Calculated properties

ordered Cd0.25Zn0.75Te (space group I-42m, no. 121) was studied in DFT (r2SCAN), where its cell volume per atom equals 29.9 Å³/atom.
Within B3LYP, SiO2 (space group P1, no. 1) is found to have a theoretical electronic band gap of 7.82 eV. Measurements on SiO2 (phase not stated) find a band gap of 9.0 eV (300 K).
cobalt magnesium germanide (Co4Mg3Ge) (space group P4/mmm, no. 123) (at 10 GPa) was studied in hybrid DFT (HSE06), where its theoretical electronic band gap equals 0.00 eV.
Within DFT (PBEsol), lithium hafnium fluoride (Li2HfF6) (space group P-31m, no. 162) (at 9 GPa) is found to have a theoretical electronic band gap of 7.64 eV.
Within PET-MAD-S 1.6 (machine-learned potential), Pb2Zn2SeTe3 (space group Pmm2, no. 25) is found to have a lowest zone-center optical phonon frequency (negative if imaginary) of -103.3 1/cm.
the V-Ir compound V7Ir (space group I4/mmm, no. 139) was studied in DFT (LDA), where its ΔH_f equals -0.29 eV/atom.
La4WAs2Te (space group P2/m, no. 10) was studied in DFT (PBEsol), where its theoretical electronic band gap equals 0.00 eV.
BaAuRhP2 (space group I-4m2) was studied in DFT (PBEsol), where its incompressibility equals 72 GPa.
GdLa2O4Cl (space group P4/mmm, no. 123) was studied in DFT (PBEsol), where its conduction-band effective mass equals 0.60 m₀.
Pb3Ge3S2Se4 (space group P-3m1, no. 164) was studied in DFT (PBEsol), where its ΔH_f equals -0.38 eV/atom.
Within PET-OMat-S (machine-learned potential), Mn2Ga2AlIn (space group Cm) is found to have an isotropic shear modulus μ (Hill approximation) of 58.07 GPa, a VRH-averaged elastic modulus E of 143.8 GPa, a highest Gamma-point phonon wavenumber of the calculated cell of 351.9 1/cm, a total-energy difference E − E(ordered Amm2) of 2.760 meV per atom, a Poisson's ratio (Voigt–Reuss–Hill average) of 0.238 and a longitudinal wave speed c_L in a polycrystal of 5.201 km/s.
Within OFR2, manganese iridium rhodium selenide (Mn3IrRhSe8) (space group Cm, no. 8) (at 4 GPa) (remark: not the ground state) is found to have a DOS near E_F (about ±0.4 eV) of 0.540 states/eV per atom, a degree of spin polarisation around E_F of 9.74 % and a maximum local spin moment of 3.476 μB.